{"formula": "monolayer of SnSe isostructural with SnS", "case": "at +2% biaxial strain, uniform polarization reversal at fixed lattice, at the transition state", "xc": "r2SCAN+rVV10", "remark": "not checked against measurements", "shortest tin–selenium distance for 5-coordinate tin [Å]": 2.67, "max d(Sn-Se) for CN(Sn) = 5 [Å]": 3.42}